Ni(001)/MgO(110) (rock salt structure) interface; r2SCAN+rVV10 (remark: this method failed a lab check: a work of adhesion's change between two substrates); work of separation W_sep: 2.37 J/m²; effective work of adhesion min(W_sep, 2γ_metal): 2.37 J/m²; equilibrium wetting angle θeq: 101 degrees; vs measured: Ni on MgO: work of adhesion = 0.788 J/m² (liquid metal, sessile drop)
cubic SrSe(100) deposited on orthorhombic Si2CN4(100); r2SCAN+rVV10; work of separation W_sep: 1.01 J/m²; closest atomic contact across the interface: 2.35 Å; dipole potential step across the interface: -1.88 eV
monoclinic NbAs2(001) deposited on hexagonal GaN(10-10); r2SCAN+rVV10 (remark: this method failed a lab check: work of separation); work of separation W_sep: 2.16 J/m²
face-centered cubic Al(100) deposited on orthorhombic PtO2(110); r2SCAN+rVV10 (remark: this method failed a lab check: work of separation); work of separation W_sep: 4.12 J/m²
Mo(110) on Al-ended LiAlO2(101) (γ-LiAlO2 structure); r2SCAN+rVV10 (remark: this method failed a lab check: a work of adhesion's change between two substrates); work of separation W_sep: 2.14 J/m²; effective work of adhesion min(W_sep, 2γ_metal): 2.14 J/m²; equilibrium wetting angle θeq: 111 degrees
face-centered cubic Au(111) deposited on cubic K2O(111); r2SCAN+rVV10 (remark: this method failed a lab check: work of separation); work of separation W_sep: 0.661 J/m²
Pm-3n W(100) on P2/c InTaO4(010); r2SCAN+rVV10 (remark: this method failed a lab check: work of separation); work of separation W_sep: 2.72 J/m²
Fm-3m Ir(111) on I4/mcm W5Si3(101); r2SCAN+rVV10; work of separation W_sep: 5.47 J/m²; closest atomic contact across the interface: 2.41 Å; V_CPD: 0.830 eV